Calculated properties

GaN (P63mc) with Sn on 6.25% of the N sites (2.7×10²¹ cm⁻³), periodic array of neutral dopants, at the undoped r2SCAN lattice, no spin-orbit coupling
functional: LAK on r2SCAN geometries
remark: not checked against measurements
shift on doping of the lowest level into which the valence band edge splits (majority spin): -0.642 eV
spectral weight of the lowest level into which the valence band edge splits (majority spin): 8 %
shift on doping of the second-lowest level into which the valence band edge splits (majority spin): -0.138 eV
spectral weight of the second-lowest level into which the valence band edge splits (majority spin): 63 %
shift on doping of the third-lowest level into which the valence band edge splits (majority spin): 2.789 eV
spectral weight of the third-lowest level into which the valence band edge splits (majority spin): 14 %

InP (F-43m) with Cl on 3.12% of the P sites (6.1×10²⁰ cm⁻³), periodic array of neutral dopants, at the undoped r2SCAN+rVV10 lattice, site symmetry m, no spin-orbit coupling
functional: HSE06 on r2SCAN geometries
remark: not checked against measurements; the host is distorted throughout the cell
shift on doping of the lowest level into which the valence band edge splits: -0.287 eV
spectral weight of the lowest level into which the valence band edge splits: 9 %
shift on doping of the second-lowest level into which the valence band edge splits: -0.090 eV
spectral weight of the second-lowest level into which the valence band edge splits: 60 %
shift on doping of the third-lowest level into which the valence band edge splits: 0.139 eV
spectral weight of the third-lowest level into which the valence band edge splits: 22 %